Computed values

| Crystal | Space group | Case | Method | Result |
|---|---|---|---|---|
| intermetallic Fe5GaAl2 | I4/mmm, No. 139 | neutral iron-site vacancy (next to 4 Al, 2 Fe and 2 Ga), cell size N_atoms = 32 | HSE06 | density of states N(E) averaged over approximately E_F ± 0.4 eV 0.276 states/eV per atom; spin polarization ratio near the Fermi energy -17.33 %; net μ_spin per cell 46.05 Bohr magnetons; largest atomic spin magnetic moment 2.940 Bohr magnetons |
| TbNi2P2 | I4/mmm | (100) surface, 7.7 Å film | PBEsol | mean distance to the closest neighbouring atom 2.326 Å; vertical distance between the film's topmost and bottommost nuclei 5.891 Å; smallest interatomic separation 2.171 Å |
| In4PAsSb2 | Amm2, No. 38 | - | r²SCAN | bulk modulus K 51 GPa |
| AlGa5Te6 (aluminum gallium telluride) | Cm, No. 8 | - | HSE06+D3(BJ) | heat of formation -0.40 eV atom⁻¹ |